Task: estimate the HSE06 result for MnScCl5 (space group C2/c).
Answer: computed VBM–CBM gap 4.64 eV